DFT results

At the PBEsol level, the (101) surface of Ca4ZrPd5 [P4/mmm] (10.1 Å film) shows a work function of 3.5 eV.